Computed values

Task: estimate the transition-state theory on optB88-vdW//r²SCAN+rVV10 result for the reaction Hf(NMe2)4 → C8H23HfN4* + H* (by C-H scission; Hf(NMe2)4 = tetrakis(dimethylamido)hafnium) at a full inhibitor layer of iodoethane (bound by EtI → C2H4* + I* + ½ H2; 2.5 per nm²) on clean Ru(0001) surface (1.57 nm² cell, gas at 10 Pa) (remark: not checked against measurements; with estimated vibrations).
Answer: Arrhenius activation energy at 250 °C, relative to the adsorbed state 0.65 eV, log10(k/s⁻¹) from the adsorbed state at 250 °C 2.4, log10 of the rate constant of the reverse reaction in s⁻¹ at 250 °C 10.9 and log10 of the reactive sticking probability at 250 °C -7.4

Task: estimate the RPBE-D3//r²SCAN+rVV10 result for AlEt3 adsorbed on 4H-SiC(0001), with one H on each top Si atom (coverage 1.02 per nm², intact) (remark: not checked against measurements; counts from the monomer, though the vapour can be largely dimers).
Answer: electronic adsorption energy ΔE_ads, exothermic negative -0.61 eV

Task: estimate the RPBE//rev-vdW-DF2 result for CH₂OH* dissociation to HCHO* and H* on Mo/Si-terminated t-MoSi₂(110).
Answer: E_a from the adsorbed reactant 0.78 eV

Task: estimate the r²SCAN on HSE06 geometries result for a P interstitial in gallium(III) phosphide (charge 0, spin 1/2, about Cs symmetry, nucleus: P with 4 Ga at 2.33 to 2.37 Å, 4.66 Å from the atom with the most spin, mean of 2 alike).
Answer: spin-up minus spin-down electron count in the atom's Voronoi cell 0.031 electrons